First-principles data

- GeN$_4$Sn$_2$ [P2$_1$/m, no. 11], ε_[001] = +1%, uniaxial: MACE-MPA-0 (machine-learned potential) volume 15.6 Å3/atom
- WSSe, sheet, +0.5% biaxial strain in its plane: GFN1-xTB (tight binding) E$_{strain}$ 0.612 meV atom⁻¹, mean in-plane 2D stress (positive = tensile) 0.639 N/m
- S$_2$Ti [Pca2$_1$, no. 29]: r2SCAN meta-GGA theoretical density 3.556 g/cc, mean NN distance 2.369 Å, lattice constant a 6.069 Å, unit-cell parameter b 5.863 Å, lattice parameter c 5.878 Å, average of the 7 shortest interatomic distances from the Ti site 2.506 Å [lab value: S2Ti (P-3m1): density = 3.22 g/cm³ (293 K)]
- FeNi [Pm$\bar{3}$m, no. 221]: WC (remark: doubtful: it includes the strain energy of another functional's geometry) heat of formation 0.08 eV atom⁻¹
- LaPb$_3$Rh [I4mm, no. 107]: rSCAN density of states N(E) averaged over approximately E$_F$ ± 0.2 eV 0.348 states/eV per atom
- Li$_2$NbO$_6$Os [R3, no. 146]: SevenNet-0 (machine-learned potential) elastic modulus C$_{44}$ 82.74 GPa
- Al$_2$N$_4$ScY [Cmmm, no. 65]: DFT (PBEsol) computed E$_g$^dir 0.749 eV
- ZrNb3Al2C2 [P3m1], at 6 GPa: r2SCAN meta-GGA (V − V$_0$)/V$_0$ -3.234 %
- BN [F-43m]: DFT-LDA ε$_s$ 6.7 [lab value: static permittivity = 7.1 (cubic, 300 K, IR reflectivity)]
- AlB$_7$N$_8$ [Cmm2, no. 35], ε_[001] = -1%, uniaxial: r²SCAN+rVV10 computed band-gap energy 4.52 eV
- AgLiO [I4/mmm, no. 139], I$\bar{4}$m2 starting geometry: HSEsol computed E$_g$^dir 2.902 eV
- ordered Mg$_{0.25}$Zn$_{0.75}$S$_{0.75}$Se$_{0.25}$ [P3m1, no. 156]: PET-OMat-S (machine-learned potential) heat of formation -0.93 eV atom⁻¹
- Ga$_3$In$_2$Sc$_3$ [P$\bar{6}$m2, no. 187], ε_[0001] = +2%, uniaxial: SCAN density of states N(E) averaged over approximately E$_F$ ± 0.2 eV 0.715 states/eV per atom
- As$_2$MgO$_7$Zn [C2, no. 5], C2 configuration, 33% heteroatomic pairs: PBE+D4 (remark: doubtful: the cells may differ in a second way, such as a distortion that only some of them made, so their differences needn't come from the stated change) computed band-gap energy 2.47 eV
- C$_5$Ti$_8$ [R$\bar{3}$m, no. 166], -1.5% biaxial strain parallel to (0001): GFN1-xTB (tight binding) E$_{strain}$ 5.949 meV atom⁻¹, mean in-plane stress (negative in compression) -5.684 GPa
- AlIn$_2$N$_3$ [P$\bar{3}$m1, no. 164], ε_[11$\bar{2}$0] = -1.2%, uniaxial: MACE-MPA-0 (machine-learned potential) volume 11.4 Å3/atom
- Ge$_6$Mn$_3$V$_3$Y [P6mm, no. 183]: AM05 (remark: doubtful: it includes the strain energy of another functional's geometry) heat of formation -0.43 eV atom⁻¹
- AgCu$_5$Eu [Pnma, no. 62]: PBE+U net magnetization 0.00 μB/atom
- Bi$_2$Se$_2$Te, ultrathin sheet, in-plane ε$_{xx}$ = ε$_{yy}$ = +2%: HSE06@PBE EA 4.90 eV
- CsNiCl3-type Br$_3$CdCs, ε_[0001] = +1%, uniaxial: DFT (PBEsol) (remark: without LO-TO splitting) highest-frequency Γ mode without LO–TO splitting 182 cm-1
- FeHf$_2$NiO$_6$ [R3, no. 146], +4.5% biaxial strain parallel to (0001): DFT (PBEsol) perpendicular strain ε$_⊥$ along the (0001) normal -4.292 %
- CuFeIr$_2$Ti$_4$ [R$\bar{3}$m, no. 166]: DFT (PBEsol) computed band-gap energy 0.00 eV
- ordered HgTe$_{0.75}$Se$_{0.25}$ [P$\bar{4}$3m, no. 215], uniaxially strained by +1.6% along [110], zero transverse strain: Stillinger-Weber (force field) E$_{strain}$ 1.695 meV atom⁻¹, applied uniaxial stress (σ > 0 for tension) 1.019 GPa
- ordered In$_{0.5}$Al$_{0.5}$As$_{0.375}$Sb$_{0.625}$ [Pmm2, no. 25]: PET-OMat-S (machine-learned potential) volume 30.5 Å3/atom